- monoclinic HfO2 in #14, complex of a fluorine-on-oxygen substitution and a sulfur-on-oxygen substitution, charge 0, spin 1/2, on the O site with 3 Hf at a mean 2.08 Å and the O site with 3 Hf at a mean 2.08 Å, about C1 symmetry, nucleus: Hf with 7 O at 2.05 to 2.27 Å, 3.49 Å from the atom with the most spin: hybrid DFT (HSE06) (remark: this charge is never the stable one) N↑ − N↓ in the atom's Voronoi cell 0.012 electrons, d-orbital spin population in the atom's PAW sphere 0.012 electrons
- 3C-CSi, rhodium-on-silicon substitution, 3C polytype, charge -1, spin 1, about Cs symmetry, nucleus: Si with 4 C at 1.87 to 1.90 Å, 3.08 Å from the atom with the most spin, mean of 2 alike: hybrid DFT (HSE06) (remark: the ground state is unsure) N↑ − N↓ in the atom's Voronoi cell 0.019 electrons, s-orbital spin population in the atom's PAW sphere 0.001 electrons, net p-electron spin within the atom's projector augmented-wave sphere 0.001 electrons, d-orbital spin population in the atom's PAW sphere 0.004 electrons